Simulation summary

| Crystal | Space group | Case | Method | Mean atomic volume [A^3/atom] |
|---|---|---|---|---|
| Ga3AsSb2 | P3m1 | +1.2% uniaxial strain along [1-100] | PET-MAD-S 1.6 (machine-learned potential) | 27.0 |
| TiW3 | C2/m | -2% uniaxial strain along [010] | PET-OMat-S (machine-learned potential) | 16.0 |